{"compound": "BH3 adsorbed on Mo(110) precovered with 4.5 N(CH3)2 per nm²", "system": "1.12 nm² cell", "method": "rev-vdW-DF2", "remark": "the layer rearranges into a higher form than its reference, and a lower one may exist", "smallest bond length between B of the adsorbate and Mo of the surface [Å]": 2.22, "smallest bond length between H of the adsorbate and Mo of the surface [Å]": 1.93, "length of the longest B-H bond within the adsorbed species [Å]": 1.30}